DFT results

When WPtSe4 [Pmn21, orthorhombic] (in the WSnSe4 lattice) is calculated with DFT-LDA, the density of states N(E) averaged over approximately E_F ± 0.4 eV is 0.543 states/eV per atom.

We ran DFT-LDA on CoAl2 [P-3m1, trigonal] (opposite spins on successive (10-11) layers) and found that its density of states N(E) averaged over approximately E_F ± 0.4 eV is 0.662 states/eV per atom, its largest atomic spin magnetic moment is 0.000 Bohr magnetons and its energy relative to the ferromagnetically initialized state is 1.51 meV per Co atom.

When FePt2Ni9 [P4/mmm, tetragonal] (-1% uniaxial deformation along [001]) is calculated with DFT-LDA, the density of states N(E) averaged over approximately E_F ± 0.4 eV is 1.401 states/eV per atom, the degree of spin polarisation around E_F is -44.86 % and the largest atomic spin magnetic moment is 2.790 Bohr magnetons.

When GeSi8C3 [Cm, monoclinic] is calculated with GGA-PBE, the density of states N(E) averaged over approximately E_F ± 0.4 eV is 0.117 states/eV per atom.

We ran GGA-PBEsol on InWN2 [P63/mmc] (remark: doubtful) and found that its density of states N(E) averaged over approximately E_F ± 0.4 eV is 0.418 states/eV per atom.

When W2Sn2S5Te3 [P3m1, trigonal] is calculated with DFT-LDA, the density of states N(E) averaged over approximately E_F ± 0.4 eV is 0.246 states/eV per atom.

When HfW2Mo3N6 [P-3m1, trigonal] is calculated with revPBE, the density of states N(E) averaged over approximately E_F ± 0.4 eV is 0.393 states/eV per atom.

We ran PBE+D3(BJ) on Ta4S3Se5 [Pm, monoclinic] ((001) biaxial strain, ε = +1%) (remark: doubtful) and found that its density of states N(E) averaged over approximately E_F ± 0.4 eV is 0.620 states/eV per atom.

When TaCoAl2 [Fmmm, orthorhombic] (+1.6% uniaxial deformation along [010]) is calculated with GGA-PBEsol, the density of states N(E) averaged over approximately E_F ± 0.4 eV is 0.921 states/eV per atom, the largest atomic spin magnetic moment is 1.035 Bohr magnetons, the energy relative to the unstrained structure is 2.412 meV/atom and the applied uniaxial stress (σ > 0 for tension) is 3.188 GPa.

When AuCu2Sn3 [P-3m1, trigonal] is calculated with GGA-PBEsol, the density of states N(E) averaged over approximately E_F ± 0.4 eV is 0.325 states/eV per atom.

When Ti3Fe6Sn2C [P-3m1, trigonal] is calculated with DFT-LDA, the density of states N(E) averaged over approximately E_F ± 0.4 eV is 0.624 states/eV per atom.

When MnPd2Al [I4/mmm] is calculated with GGA-PBEsol (remark: not the ground state), the density of states N(E) averaged over approximately E_F ± 0.4 eV is 0.539 states/eV per atom and the largest atomic spin magnetic moment is 3.737 Bohr magnetons. As measured, MnPd2Al (cubic, Pm-3m) has an ordered moment of 4.4 μB (for Mn, 4.2 K).

We ran r2SCAN meta-GGA on Ru7B3 [P63mc, hexagonal] ((10-10) biaxial strain, ε = -1%) and found that its density of states N(E) averaged over approximately E_F ± 0.4 eV is 0.804 states/eV per atom, its energy relative to the unstrained structure is 3.626 meV/atom and its mean in-plane stress (negative in compression) is -5.055 GPa.

We ran GGA-PBE on TaNbN2 [P-6, hexagonal] ((0001) biaxial strain, ε = -1.6%) and found that its density of states N(E) averaged over approximately E_F ± 0.4 eV is 0.138 states/eV per atom, its energy relative to the unstrained structure is 12.08 meV/atom and its mean in-plane stress (negative in compression) is -10.29 GPa.

We ran PW91 on MnFePtNi5 [Immm] and found that its density of states N(E) averaged over approximately E_F ± 0.4 eV is 0.815 states/eV per atom, its degree of spin polarisation around E_F is -19.25 % and its largest atomic spin magnetic moment is 3.277 Bohr magnetons.

We ran rev-vdW-DF2 on CdI2-type FeI2 ((0001) biaxial strain, ε = -1.5%) (remark: doubtful: the average over energy may be far from the value at the Fermi level itself, and can even change the other way) and found that its density of states N(E) averaged over approximately E_F ± 0.4 eV is 1.064 states/eV per atom.

When Fe9PtSn2 [Cmmm, orthorhombic] (+2.4% uniaxial deformation along [100]) is calculated with GGA-PBEsol, the density of states N(E) averaged over approximately E_F ± 0.4 eV is 0.886 states/eV per atom, the degree of spin polarisation around E_F is -36.20 %, the largest atomic spin magnetic moment is 2.384 Bohr magnetons, the energy relative to the unstrained structure is 2.937 meV/atom and the applied uniaxial stress (σ > 0 for tension) is 2.730 GPa.

When HfNbTi2O8 [Cmm2, orthorhombic] (+1% uniaxial deformation along [100]) is calculated with GGA-PBEsol, the density of states N(E) averaged over approximately E_F ± 0.4 eV is 0.348 states/eV per atom, the degree of spin polarisation around E_F is 35.12 %, the largest atomic spin magnetic moment is 0.261 Bohr magnetons, the energy relative to the unstrained structure is 1.292 meV/atom and the applied uniaxial stress (σ > 0 for tension) is 3.976 GPa.

When Ca3P2As4Cl4 [P3m1, trigonal] is calculated with rev-vdW-DF2 (remark: doubtful), the density of states N(E) averaged over approximately E_F ± 0.4 eV is 0.415 states/eV per atom.

When TaW3S8 [Cm, monoclinic] ((100) biaxial strain, ε = +1%) is calculated with GFN1-xTB (tight binding), the density of states N(E) averaged over approximately E_F ± 0.4 eV is 0.344 states/eV per atom, the energy relative to the unstrained structure is 2.340 meV/atom and the mean in-plane stress (negative in compression) is 2.153 GPa.

When Si6C5Ge [P3m1, trigonal] is calculated with DFT-LDA, the density of states N(E) averaged over approximately E_F ± 0.4 eV is 0.152 states/eV per atom.

We ran GGA-PBE on HgBa2Ca2Pd3O8 [P4/mmm, tetragonal] and found that its density of states N(E) averaged over approximately E_F ± 0.4 eV is 0.232 states/eV per atom.

When filled skutterudite CaFe4Sb12 is calculated with RPBE (remark: doubtful), the density of states N(E) averaged over approximately E_F ± 0.4 eV is 0.511 states/eV per atom and the degree of spin polarisation around E_F is -68.89 %.

When MoVS4 [P-3m1, trigonal] (+1% strain along the [1-100] axis, no transverse cell relaxation) is calculated with LAK, the density of states N(E) averaged over approximately E_F ± 0.4 eV is 0.128 states/eV per atom, the degree of spin polarisation around E_F is -36.24 % and the largest atomic spin magnetic moment is 0.985 Bohr magnetons.

When Pt2NCl [P42, tetragonal] is calculated with GGA-PBE, the density of states N(E) averaged over approximately E_F ± 0.4 eV is 0.614 states/eV per atom.

We ran DFT-LDA on NbW3Se8 [Pmm2, orthorhombic] ((010) biaxial strain, ε = -3%) (remark: doubtful) and found that its density of states N(E) averaged over approximately E_F ± 0.4 eV is 0.303 states/eV per atom.

We ran r2SCAN meta-GGA on honeycomb Na2IrO3 and found that its density of states N(E) averaged over approximately E_F ± 0.4 eV is 0.348 states/eV per atom, its degree of spin polarisation around E_F is -66.60 % and its largest atomic spin magnetic moment is 0.613 Bohr magnetons. As measured, it has an ordered moment of 0.22 μB (for Ir, zigzag order, neutron diffraction).

When MoReS2Te2 [Imm2, orthorhombic] ((001) biaxial strain, ε = +1%) is calculated with GGA-PBE (remark: doubtful), the density of states N(E) averaged over approximately E_F ± 0.4 eV is 0.396 states/eV per atom.

We ran GGA-PBEsol on HfIr3Rh3As4 [Amm2, orthorhombic] ((100) biaxial strain, ε = +2%) and found that its density of states N(E) averaged over approximately E_F ± 0.4 eV is 0.509 states/eV per atom.

We ran GGA-PBE on PtNi2GeSi2 [Pmm2, orthorhombic] (pressurized to 4 GPa) and found that its density of states N(E) averaged over approximately E_F ± 0.4 eV is 0.268 states/eV per atom.

When WCuAl4 [Cmme, orthorhombic] is calculated with GGA-PBEsol, the density of states N(E) averaged over approximately E_F ± 0.4 eV is 0.518 states/eV per atom.

When TaNbSi2C4 [P3m1] (P3m1 order with 30% unlike pairs) is calculated with GGA-PBEsol, the density of states N(E) averaged over approximately E_F ± 0.4 eV is 0.346 states/eV per atom and the energy relative to the P3m1 ordering with 40% unlike pairs is -47.38 meV/atom.